Simulation summary

| Compound | Space group | Theory | Remark | Result |
|---|---|---|---|---|
| monoclinic Co$_2$Pt$_2$Ni$_3$ | Cm, monoclinic | HISS | - | net moment 1.1 μB/atom |
| rhombohedral YLi2RbCl6 | R-3, No. 148 | SevenNet-l3i5 (machine-learned potential) | - | shear modulus (Hill average) 7.03 GPa; Young's modulus (Hill average) 18.09 GPa; elastic constant C11 31.63 GPa; elastic constant C12 11.44 GPa; elastic constant C13 6.84 GPa; elastic constant C33 18.95 GPa |
| tetragonal ordered Sc$_2$Zn$_{0.5}$Cd$_{0.5}$Ga | P4/mmm, tetragonal | SevenNet-0 (machine-learned potential) | - | shear modulus (Hill average) 10.61 GPa; Young's modulus (Hill average) 30.34 GPa; elastic constant C11 94.31 GPa; elastic constant C12 54.90 GPa; elastic constant C13 68.36 GPa; elastic constant C33 74.98 GPa |
| hexagonal HfMnC | P$\bar{6}$2m, hexagonal | LDA | doubtful: it includes the strain energy of another functional's geometry | energy of formation -0.5 eV/atom |